We ran DFT-r2SCAN on a (010)-oriented orthorhombic ordered Ta₀.₅Nb₀.₅Mo surface (No. 35) (d_slab = 9.2 Å) and found that its work function is 4.64 eV.
We ran DFT-PBEsol on a (100)-oriented orthorhombic Zr₂TiN surface (No. 71) (d_slab = 8.2 Å) and found that its work function is 2.91 eV.
When a (0001)-oriented trigonal La₂Pd₆B surface (No. 164) (d_slab = 21.2 Å) is calculated with r2SCAN+SOC, the work function is 3.83 eV.
When a (10-10)-oriented hexagonal PdCu₃ surface (No. 194) (d_slab = 9.0 Å) is calculated with HISS, the work function is 4.79 eV.